Task: estimate the DFT code (PBE, five facets) result for AuCu (B2) at Cu richness 0.
Answer: mean work function 5.07 eV, spread of the work function 86 meV and mean surface stress -0.714 N/m

Task: estimate the Quantum ESPRESSO (PBE, unrelaxed) result for the ZrN (B1) phase at N richness 0.65.
Answer: mean work function 2.54 eV and spread of the work function 0 meV